{"formula": "GaInPAs", "sg": "Pmm2, no. 25", "xc": "WC", "calculated VBM–CBM gap [eV]": 0.2}
{"formula": "HfSn2S5Se", "sg": "Cm, no. 8", "case": "at 1 gigapascals", "xc": "r2SCANh", "calculated VBM–CBM gap [eV]": 1.4}
{"formula": "Ir3PtMn", "sg": "R3m, no. 160", "case": "at 2.5 gigapascals", "xc": "BLYP", "calculated VBM–CBM gap [eV]": 0.0}
{"formula": "Rh3Ni3Ru2Al8", "sg": "P4/mmm, no. 123", "case": "P4/mmm ordering, 83% unlike pairs", "xc": "HSE03+SOC", "calculated VBM–CBM gap [eV]": 0.0}
{"formula": "Cu2Al3", "sg": "P-3m1, no. 164", "case": "ε_biax = +1.6% in the (10-10) plane", "xc": "MN15-L", "calculated VBM–CBM gap [eV]": 0.0}
{"formula": "A-type Lu2O3", "sg": "P-3m1", "measured": "Lu2O3 (Ia-3): band gap = 5.5 eV", "xc": "HSE06", "calculated VBM–CBM gap [eV]": 5.6}
{"formula": "MoZrTi2O8", "sg": "P422", "case": "at 4.5 GPa", "xc": "rMS-RPBEl", "calculated VBM–CBM gap [eV]": 0.4}
{"formula": "YPt2Sn", "sg": "P63/mmc", "case": "-3% uniaxial strain along [1-100]", "xc": "MS-PBEl", "calculated VBM–CBM gap [eV]": 0.0}
{"formula": "ZrWCoSi2", "sg": "I-4m2, no. 119", "case": "ε_biax = -1.5% in the (001) plane", "xc": "PBEsol", "calculated VBM–CBM gap [eV]": 0.0}
{"formula": "Mg2C", "sg": "Fm-3m", "case": "-2% uniaxial strain along [111]", "xc": "r²SCAN", "calculated VBM–CBM gap [eV]": 1.0}
{"formula": "K2AgLaCl6", "sg": "Fm-3m", "xc": "WC", "calculated VBM–CBM gap [eV]": 3.2}
{"formula": "Sr3LaRuZnO8", "sg": "Amm2, no. 38", "xc": "r²SCAN", "calculated VBM–CBM gap [eV]": 1.2}
{"formula": "FePbTeO6", "sg": "P312", "xc": "HSE06", "calculated VBM–CBM gap [eV]": 1.8}
{"formula": "Cs2K4I5Br", "sg": "Amm2, no. 38", "case": "+5.4% shear, axes [001] and [010]", "xc": "PBEsol", "calculated VBM–CBM gap [eV]": 3.7}
{"formula": "Au4MnGa", "sg": "Cmmm, no. 65", "xc": "r2SCAN+rVV10", "calculated VBM–CBM gap [eV]": 0.0}
{"formula": "LuTi3C3", "sg": "Cc, no. 9", "xc": "PBEsol", "calculated VBM–CBM gap [eV]": 0.0}